HSE06 run on a P vacancy near the interface of HfO2 on In-terminated InP(001), 2.0 Å into the InP from interface 2, the lower cation-terminated (001) face of InP against HfO2, at a site bonded to 4 In (remark: one site in one model; a metastable level; this method missed its lab check) finished: +3/+2 trap level above the InP valence band edge = 0.63 eV, energy from the +3/+2 defect transition level up to the InP CBM = 0.69 eV, defect level (+3/+2) above E_V of a-HfO2 = 2.16 eV, E_CBM(a-HfO2) − ε(+3/+2) = 3.39 eV, +2/+1 trap level above the InP valence band edge = 0.26 eV, energy from the +2/+1 defect transition level up to the InP CBM = 1.06 eV
B3LYP-D4/C-PCM run on the second transition state in the aqueous cleavage of the Ge-O bond of Ge(OH)F2-OSiH3 (a cluster model of SiGe's oxide) by OH⁻, 3 further explicit waters, etchant at 1 mol/L, associative path; at this point: 2 H transfers finished: r(Ge–O_leaving) = 1.785 Å, imag. freq. (abs. value) = 903 cm⁻¹
HSE06 on r2SCAN geometries run on amorphous indium gallium zinc oxide with an atomic ratio of In:Ga:Zn = 1:2:1, In atom (bonded to 5 O and 1 H; to 5 O without the defect; 2.00 Å from the defect) at an O vacancy holding one H (charge +1; as H on metal; the missing O was bonded to 1 In and 2 Ga; nearest metals Ga at 1.9 Å, In at 2.1 Å, Ga at 2.4 Å, Zn at 2.8 Å and In at 3.6 Å) (remark: such values missed their lab check, which had only other elements; a learned potential made the glass) finished: C_Q(¹¹⁵In) = -336 MHz
rev-vdW-DF2//r2SCAN+rVV10 run on α-cristobalite SiO2(101) with a single-silanol density of 4.9 nm⁻², reaction O-SiH(NMe2)(OH)* + H2O → O-SiH(OH)2* + HNMe2 (co-reactant's ligand exchange; following O-H* + SiH(NMe2)3 → O-SiH(NMe2)2* + HNMe2 and then O-SiH(NMe2)2* + H2O → O-SiH(NMe2)(OH)* + HNMe2; the grafted Si is bonded to one O of the surface), 1.63 nm² cell (remark: not checked against measurements; the by-product is still bonded) finished: E(adsorbed products before desorption) − E(separated reactants) = -0.23 eV, ΔE for desorption of the volatile product = 0.32 eV
optB86b-vdW on r2SCAN geometries run on molybdenum hemicarbide (Pbcn), vacancy-mediated migration of Ti, on Mo's site, paired with a vacancy of Mo, axes a < c < b, rich limits set by the pure elements or spontaneous vacancies, ignoring other compounds (remark: the same calculation in r2SCAN missed its lab check; diffusion in real samples may be far faster) finished: E_a for diffusion, equilibrium c_v, Mo-rich = 5.42 eV, E_a for diffusion, equilibrium c_v, C-rich = 5.14 eV
optB86b-vdW on r2SCAN geometries run on tungsten semicarbide (P-31m), vacancy-mediated migration of Sb, on W's site, paired with a vacancy of W (remark: not checked against measurements; activation energies built on it missed their lab check) finished: barrier to migration parallel to the (001) plane = 3.82 eV, upper bound on the 3D migration barrier = 3.98 eV, highest saddle-point energy for solute jumps, relative to the most stable solute–vacancy pair = 3.82 eV
r2SCAN run on amorphous indium gallium zinc oxide with an atomic ratio of In:Ga:Zn = 1:4:1, 12 O atoms (those within 4 Å of the defect) at an O vacancy (charge 0; the missing O was bonded to 3 Ga; nearest metals Ga at 1.2 Å, Ga at 1.7 Å, Ga at 3.0 Å, Zn at 3.1 Å and Ga at 3.5 Å) (remark: not checked against measurements; a learned potential made the glass) finished: average initial-state O 1s core-level binding energy shift relative to the same atoms in the defect-free structure = -0.02 eV
ωB97M-V/SMD//B3LYP-D4 run on aqueous-phase hydrolysis of the Ga-O linkage by H3O⁺ in the GaF2(H2O)-OGa(OH)2(H2O) cluster representing Ga2O3, 3 further explicit waters, etchant at 1 mol/L, hydrolysis (remark: this method missed its lab check; includes the metal's uptake of water; the metal may hold too few waters; forms with a further bridge, which can be much lower, were left out) finished: ΔG of the reactant complex vs. separated reactants (25 °C) = -35.5 kJ mol⁻¹, product-complex free energy at 25 °C, referenced to the free reactants = -25.2 kJ mol⁻¹
TASK on r2SCAN+rVV10 geometries run on 2H-MoTe2 (P63/mmc) with a substitutional I_Te density of 2.6×10²⁰ cm⁻³ (1% of the Te sublattice), bulk layered crystal, periodic array of neutral dopants, at the undoped r2SCAN+rVV10 lattice, no spin-orbit coupling (remark: not checked against measurements) finished: rigid-band E_F − E_CBM of the pure host at equal electron concentration = 0.048 eV, g(E_F) of the undoped host in the rigid-band model at equal electron concentration = 1.1e+22 per eV per cm³
PBEsol on r2SCAN+rVV10 geometries run on rock-salt MgO with 1 Nb and 3 Li on Mg sites in a 16-formula-unit supercell, lowest arrangement found, stress-free, space group Fmm2, pseudocubic axes a ≤ b ≤ c (remark: this method missed its lab check) finished: ion-clamped dielectric constant in the a direction = 3.49, ε_∞ (E ∥ b) = 3.48, high-frequency dielectric constant along c = 3.48
optB88-vdW on rev-vdW-DF2 geometries run on pristine Ni(111), ordered monolayer of the carboxylic acid C5H10O2 (R-COOH → RCOO* + ½ H2, R = butyl), 3.85 molecules per nm², 1 per cell (remark: not checked against measurements; uncertain by about 0.2 μB) finished: adsorption-induced change in the spin magnetic moment of the ferromagnetic slab = 0.1 μB per molecule
r2SCAN+rVV10 run on a 6-atom Sb cluster on bare GaAs(110), lowest heaped or upright form finished: smallest Sb-Sb separation within the cluster = 2.85 Å, distance to the nearest surface Ga atom = 2.61 Å, total Bader charge of the cluster = 0.24 e, m_s of the cluster (Hirshfeld, net) = 0.0 μB, metal–support adhesion energy of the whole cluster, with the free cluster held in its adsorbed shape (positive if bound) = 6.67 eV